Calculated properties

formula  space group  functional  remark  result
Na₃MnSc₂S₆  C2/m  r²SCAN  -  nearest neighbours (Mn–S) 2.40 Å; nearest neighbours (Sc–S) 2.56 Å; nearest neighbours (Na–S) 2.80 Å
Mg2Ni  I4/mmm  r²SCAN  -  permittivity at 633 nm (ε1) -3.6; permittivity at 633 nm (ε2) 18
C₁₂H₁₁N₅O  P2₁  r2SCAN+rVV10  -  elastic constant (C46) 2.9 GPa
RbK2Gd(PO4)2  P-3m1  r²SCAN  -  mean Bader charge (Rb) 0.89 e; mean Bader charge (K) 0.87 e; mean Bader charge (Gd) 2.26 e; mean Bader charge (P) 3.86 e; mean Bader charge (O) -1.58 e
Hf₂GaN  R3m  r²SCAN  -  energy of formation -1.2 eV per atom
BaAgInSe₃  P2₁/m  r2SCAN+rVV10  -  gap slope with pressure 79.5 meV/GPa; theoretical gap slope with log volume -3.20 eV; theoretical least direct gap slope with log volume -3.20 eV; hydrostatic bulk modulus 40.2 GPa
Zr3Ni2RhZn3  P-62m  r²SCAN  -  bulk modulus 146 GPa
YPdIn₄  Cmcm  r²SCAN  -  unscreened plasma energy of free electrons 4.13 eV; least unscreened plasma energy over polarisations 3.17 eV; lowest plasmon 11.94 eV; plasmonic quality −ε1/ε2 at 633 nm 0.24; sunlight absorbed by an opaque piece 34 %; daylight through a 10 nm film 16 %
Ga₂GeTe  I-42d  r2SCAN+rVV10  -  band centre from the valence band top (filled shells, Ge 4p) -2.80 eV; electrons per atom (filled shells, Te 5s) 1.6; band centre from the valence band top (filled shells, Te 5s) -11.88 eV; electrons per atom (filled shells, Te 5p) 4.1; band centre from the valence band top (filled shells, Te 5p) -3.39 eV
NaTlOsCl₆  C2  HSE06  -  theoretical band gap 1.5 eV
Y4CuC2S  P-6m2  r²SCAN  -  nearest neighbours (Y–C) 2.51 Å; nearest neighbours (Y–S) 2.84 Å; nearest neighbours (Y–Cu) 2.94 Å
Ca₈NiAg₂  C2/m  r²SCAN  -  interband ε2 (0.5 eV) 72; interband ε2 (0.75 eV) 44; interband ε2 (1 eV) 24; interband ε2 (1.25 eV) 17; interband ε2 (1.5 eV) 13; interband ε2 (2 eV) 7.0
Ni₂SiP  Pbca  r²SCAN  -  bulk modulus 174 GPa
BaFeF₅  C2/c  r2SCAN+U  -  distance to the next conduction band of its spin 0.00 eV; hole mass 18 m_e; hole density of states mass 12 m_e; effective density of valence states at 300 K 1e+21 per cm³; distance to the next valence band of its spin 0.00 eV
Ag₂Co₂GeO₆  C2/m  r2SCAN+U  -  mean Bader charge (Ag) 0.68 e; mean Bader charge (Co) 1.48 e; mean Bader charge (Ge) 2.47 e; mean Bader charge (O) -1.13 e
Ba3HfTi2O9  P-3m1  r²SCAN  -  electron mass (in the ab plane) 0.81 m_e; electron mass (along c) 0.83 m_e
Sr2Rh4ZnSb3  P-4m2  r²SCAN  -  width of hyperbolic range 0.00 eV; mean interband ε2 from 800 to 2500 nm 30
BaIrSi  P4/nmm  r2SCAN+rVV10  metallic, and in good metals electrons carry most of the heat  bulk over shear modulus 1.51; longitudinal sound speed 3.16 km/s; transverse sound speed 1.87 km/s; mean sound speed 2.07 km/s; Debye temperature 204 K; minimum lattice thermal conductivity 0.42 W/(m K)
Ba₂Au₃AlSn₄  P-4m2  r²SCAN  -  nearest neighbours (Au–Sn) 2.75 Å; nearest neighbours (Al–Sn) 2.82 Å; nearest neighbours (Ba–Sn) 3.62 Å
VCrSi₄  C2/m  r²SCAN  -  interband ε2 (3 eV) 17; interband ε2 (5 eV) 32
BaCu2Al5  Immm  r²SCAN  -  energy of formation -0.3 eV per atom
Rb₂CdGaSb₂  Ibam  r2SCAN+rVV10  -  plasma frequency 2.45 eV; rms Fermi velocity 8.61 ×10⁵ m/s; resistivity times mean free path 70.8 ×10⁻¹⁶ Ω m²; lowest plasma frequency 0.09 eV; highest plasma frequency 3.33 eV; resistivity times mean free path along best axis 37.8 ×10⁻¹⁶ Ω m²
Ta4AuC2As  P-6m2  r²SCAN  -  elastic constant (C11) 376 GPa; elastic constant (C12) 129 GPa; elastic constant (C13) 168 GPa; elastic constant (C33) 406 GPa; elastic constant (C44) 122 GPa
CoP₄  P2₁/c  r²SCAN  -  states at the Fermi level per eV per atom of its element (Co 3d) 0.096; states at the Fermi level per eV per atom of its element (P 3p) 0.032
Ti5InGa4  P4/mmm  r²SCAN  -  plasma frequency 4.35 eV; rms Fermi velocity 4.26 ×10⁵ m/s; resistivity times mean free path 11.7 ×10⁻¹⁶ Ω m²; lowest plasma frequency 2.39 eV; highest plasma frequency 5.05 eV; resistivity times mean free path along best axis 8.58 ×10⁻¹⁶ Ω m²
MoRu  Cmmm  r²SCAN  -  plasma frequency 5.06 eV; rms Fermi velocity 5.54 ×10⁵ m/s; resistivity times mean free path 11.7 ×10⁻¹⁶ Ω m²; lowest plasma frequency 4.29 eV; highest plasma frequency 5.81 eV; resistivity times mean free path along best axis 8.44 ×10⁻¹⁶ Ω m²
Hf₂Ni₂Cu₃  C2/m  r²SCAN  -  permittivity at 633 nm (ε1) -1.3; permittivity at 633 nm (ε2) 18
TlYCrBr₆  C2  r2SCAN+U+rVV10  -  site moments (Cr) 3.58 μB
KNa₄BiO₅  C2/m  r²SCAN  -  quadrupole coupling size (Bi) 466 MHz; highest NQR line (Bi) 77.5 MHz
BaNi₂Al₃  Cmcm  r²SCAN  -  mean interband ε2 from 800 to 2500 nm 38
C₁₆H₂₈N₂O₅  P1  HSE06  -  theoretical least direct gap 5.14 eV; theoretical band gap with spin-orbit coupling 5.12 eV
RbZn₄(BO₃)₃  P2/c  HSE06  -  theoretical band gap 4.8 eV